Computed values

HSE06 on r2SCAN geometries run on single interstitial Ga atom in a-TiO2, charge state +3, averaged over cells (remark: not checked against measurements; a learned potential made the glass; a lower path may be missing) finished: diffusion barrier for 10 Å of travel starting at the global-minimum site = 2.07 eV
r2SCAN + T-matrix run on aluminium antimonide (AlSb), phosphorus incorporated on the antimony sublattice, neutral charge state (remark: not checked against measurements) finished: ν_res, lowest resonant scattering frequency of phonons, sharp or broad, from phase shifts = 3.2 THz
rev-vdW-DF2 run on the reaction cyclo[C(CH2CH3)(SiI)CHCHCHCH]* → (EtCp)* + SiI* on Co/Si-terminated CoSi2(110) (remark: this method missed its lab check; the barrier may be too low, as DFT didn't follow the whole path) finished: intrinsic activation energy of the surface step, from the adsorbed reactant = 0.67 eV
HSE06-D3(BJ)//r2SCAN+rVV10 run on sixfold-coordinated site on ScF3(100), reaction Sc(OCH3)2* + F* + CH3OH(g) → Sc(OCH3)3* + HF(g) at a top Sc atom (originally bonded to 6 F), surface unit cell of 1.62 nm² (remark: not checked against measurements) finished: reaction energy of the ligand's uptake = 0.52 eV
r2SCAN ΔSCF on r2SCAN+rVV10 geometries run on hydroxylated monoclinic HfO2(-111) surface (2.3 terminal OH/nm², 2.3 bridging OH/nm²), Ti atom (in C6H15O3Ti; bonded to 3 O, and to 2 O of the surface) of the adsorbed product of the step O-Ti(OiPr)3* + H2O → O-Ti(OH)(OiPr)2* + iPrOH (earlier: Ti(OiPr)4 binds at O-H and loses OiPr as iPrOH), adsorbate coverage of 0.76 per nm² (remark: its lab check passed, but had no case like this; its calibration, in a metal, may not carry over; the product may have lower forms; less sure for a transition metal in a compound) finished: Ti 2p3/2 binding energy (referenced to the vacuum level of the adsorbate-free surface, calibrated to one measured line) = 462.51 eV
LAK on r2SCAN geometries run on amorphous Ga-Zn oxide (Ga:Zn = 1:1), O atom (of a hydroxyl; neighbours Ga at 1.88 Å (which has 4 O), Zn at 2.00 Å (5 O); H at 0.966 Å; 0.97 Å from the defect) at interstitial H (charge +1; as a hydroxyl; nearest metals Ga at 2.4 Å, Zn at 2.4 Å, Ga at 3.0 Å, Zn at 3.1 Å and Zn at 3.5 Å) (remark: such values missed their lab check; a learned potential made the glass; the sign means little, as η is near 1) finished: nuclear quadrupole coupling constant C_Q of ¹⁷O = -6.91 MHz, asymmetry η_Q of the quadrupole coupling tensor = 0.85
PBE0-D3(BJ)//ωB97X-D3(BJ) run on gas-phase dissociative electron attachment e⁻ + Fe(chd)(CO)3 → Fe(chd)(CO)2⁻ + CO, chd: 1,3-cyclohexadiene (remark: not checked against measurements; the double hybrid and the other functionals disagree) finished: thermodynamic threshold (T = 0 K) = 0.30 eV
HSE06 (relaxed in HSE06) run on hydrogen interstitial (H_i) in a-In-Si-Zn-O with In:Si:Zn = 3:1:2, average over sites, Fermi energy at the conduction band bottom, with respect to ½H2 (remark: a learned potential made the glass; not checked against measurements; some of its traps are shallow in r2SCAN, and may ionise in a larger cell) finished: E_form, charge state -1 = 0.38 eV